Relaxed structures from a DFT study of these cases:
- HfCl4 adsorbed on a full inhibitor layer of aniline (bound by aniline → C6H6N* + ½ H2; 3.9 per nm²) on Mo(110), with half a layer of O in threefold hollows (2×1)
- the reaction [C6H6N]* + HfCl4 → Cl* + [C6H6N]HfCl3* at a full inhibitor layer of aniline (bound by aniline → C6H6N* + ½ H2; 3.9 per nm²) on Mo(110), with half a layer of O in threefold hollows (2×1)
- HfCl4 adsorbed on a full inhibitor layer of aniline (bound by aniline → C6H6N* + ½ H2; 3.9 per nm²), less one molecule per cell, on Mo(110), with half a layer of O in threefold hollows (2×1)
- the reaction HfCl4 → HfCl3* + Cl* at a full inhibitor layer of aniline (bound by aniline → C6H6N* + ½ H2; 3.9 per nm²), less one molecule per cell, on Mo(110), with half a layer of O in threefold hollows (2×1)
- the reaction [C6H6N]* + HfCl4 → Cl* + [C6H6N]HfCl3* at a full inhibitor layer of aniline (bound by aniline → C6H6N* + ½ H2; 3.9 per nm²), less one molecule per cell, on Mo(110), with half a layer of O in threefold hollows (2×1)

They can include metastable forms and reference structures, such as a clean host or a free molecule. Learned potentials proposed many of the starting structures, and made any amorphous part.

A slab (C30ClH30Mo104N5O13), relaxed in r2SCAN+rVV10 with the first 52 atoms held:
183
Lattice="13.7045 0 0 -5.4097 13.2607 0 0 0 30" pbc="T T F"
Mo 2.164 0.51 6
Mo 9.016 0.51 6
Mo -0.361 1.53 6
Mo 6.492 1.53 6
Mo 3.967 2.55 6
Mo 10.819 2.55 6
Mo 1.443 3.57 6
Mo 8.295 3.57 6
Mo -1.082 4.59 6
Mo 5.77 4.59 6
Mo 3.246 5.61 6
Mo 10.098 5.61 6
Mo 0.721 6.63 6
Mo 7.573 6.63 6
Mo -1.803 7.65 6
Mo 5.049 7.65 6
Mo 2.525 8.671 6
Mo 9.377 8.671 6
Mo 0 9.691 6
Mo 6.852 9.691 6
Mo -2.525 10.711 6
Mo 4.328 10.711 6
Mo 1.803 11.731 6
Mo 8.655 11.731 6
Mo -0.721 12.751 6
Mo 6.131 12.751 6
Mo 0 0 8.223
Mo 6.852 0 8.223
Mo 4.328 1.02 8.223
Mo 11.18 1.02 8.223
Mo 1.803 2.04 8.223
Mo 8.655 2.04 8.223
Mo -0.721 3.06 8.223
Mo 6.131 3.06 8.223
Mo 3.606 4.08 8.223
Mo 10.459 4.08 8.223
Mo 1.082 5.1 8.223
Mo 7.934 5.1 8.223
Mo -1.443 6.12 8.223
Mo 5.41 6.12 8.223
Mo 2.885 7.14 8.223
Mo 9.737 7.14 8.223
Mo 0.361 8.161 8.223
Mo 7.213 8.161 8.223
Mo -2.164 9.181 8.223
Mo 4.688 9.181 8.223
Mo 2.164 10.201 8.223
Mo 9.016 10.201 8.223
Mo -0.361 11.221 8.223
Mo 6.492 11.221 8.223
Mo -2.885 12.241 8.223
Mo 3.967 12.241 8.223
Mo 2.158 0.519 10.447
Mo 10.846 2.557 10.447
Mo 8.312 3.557 10.443
Mo -1.063 4.613 10.445
Mo 5.8 4.579 10.428
Mo 3.269 5.606 10.413
Mo 0.754 6.636 10.389
Mo -1.796 7.666 10.445
Mo 9.417 8.676 10.424
Mo 6.848 9.685 10.436
Mo 4.362 10.7 10.431
Mo 1.816 11.712 10.423
Mo -0.723 12.74 10.436
Mo 9.048 0.494 10.471
Mo -0.361 1.54 10.478
Mo 6.525 1.525 10.484
Mo 3.973 2.555 10.462
Mo 1.443 3.585 10.465
Mo 10.104 5.612 10.48
Mo 7.595 6.634 10.456
Mo 5.054 7.644 10.489
Mo 2.553 8.661 10.474
Mo -0.001 9.675 10.467
Mo -2.49 10.73 10.493
Mo 8.672 11.739 10.485
Mo 6.151 12.771 10.471
Mo -1.248 6.11 12.547
Mo 6.853 0.002 12.625
Mo 4.332 1.107 12.583
Mo 3.761 4.103 12.601
Mo 10.473 4.136 12.644
Mo 1.209 5.102 12.614
Mo 7.384 8.129 12.561
Mo 2.295 10.219 12.604
Mo 9.005 10.216 12.613
Mo 3.949 12.261 12.648
Mo -5.302 13.214 12.643
Mo 1.804 2.048 12.721
Mo 8.823 2.098 12.733
Mo 6.256 3.123 12.697
Mo 7.918 5.127 12.652
Mo 5.369 6.134 12.671
Mo 2.855 7.131 12.671
Mo 9.83 7.167 12.74
Mo 0.342 8.18 12.653
Mo 6.43 11.167 12.732
Mo -0.244 11.263 12.719
Mo 11.223 1.118 12.765
Mo -0.743 3.069 12.765
Mo -2.202 9.147 12.775
Mo 4.756 9.215 12.767
Mo -2.719 12.316 12.828
O 8.438 0.369 13.827
O 5.904 1.373 13.772
O 3.472 2.535 13.795
O -1.655 4.613 13.818
O 9.528 5.465 13.839
O 6.996 6.57 13.809
O 1.978 8.594 13.792
O -0.506 9.558 13.847
O -3.163 10.603 13.828
O 8.069 11.572 13.815
O 5.531 12.695 13.827
O 0.936 3.583 13.851
O 4.463 7.497 13.855
N 7.725 3.249 14.344
N -1.194 12.231 14.444
N 12.266 1.906 14.468
H 8.385 4.014 14.534
N -2.81 7.863 14.473
N 5.803 9.977 14.456
H -0.657 13.088 14.586
Cl 1.449 0.498 14.718
H 13.099 1.389 14.747
H -1.983 7.342 14.759
H 6.629 9.475 14.784
H 9 9.709 15.199
H 9.79 1.65 15.538
H 3.436 9.232 15.462
C 7.084 3.077 15.628
C 9.992 7.832 15.571
C 5.148 10.523 15.608
C 11.771 2.47 15.685
H 7.374 0.956 15.765
H 6.719 5.19 15.79
C 9.009 8.805 15.79
C -1.285 11.703 15.783
H -3.404 11.371 15.86
C 3.899 10.05 15.999
H 6.743 11.893 16.034
C 10.464 2.268 16.121
H -0.032 3.36 16.121
H 0.835 11.942 16.051
C 6.971 1.834 16.249
C 6.611 4.223 16.272
H 10.801 5.961 16.271
C 10.055 6.732 16.44
C -2.476 11.327 16.402
C 5.773 11.527 16.353
C -1.041 3.195 16.482
C -0.101 11.662 16.528
C 8.101 8.663 16.836
H 7.363 9.439 17.01
C 3.27 10.592 17.113
C 10.055 2.791 17.346
H 2.308 10.194 17.41
C 6.364 1.745 17.494
C 6.013 4.122 17.521
C 9.143 6.598 17.472
C 5.134 12.071 17.456
H 9.041 2.616 17.685
C -1.454 3.707 17.702
C 8.152 7.557 17.672
C -2.478 10.908 17.727
C 3.874 11.612 17.836
C -0.117 11.273 17.859
H 6.269 0.775 17.967
H 5.645 5.018 18.006
H 5.614 12.868 18.013
C 5.879 2.882 18.133
C 10.943 3.506 18.138
H 9.197 5.727 18.113
H -3.416 10.606 18.179
H -0.755 4.266 18.312
H 0.805 11.275 18.428
H 7.438 7.448 18.479
C -1.305 10.884 18.466
H 3.379 12.042 18.699
H 5.4 2.799 19.101
H 10.625 3.894 19.099
H -1.313 10.57 19.503
